compound; symmetry; system; method; volume [Å³/atom]
cubic ordered Si0.5Ge0.5O2; F-43m, No. 216; superlattice with 1/1 periodicity; rigid-ion Morse (force field); 18.9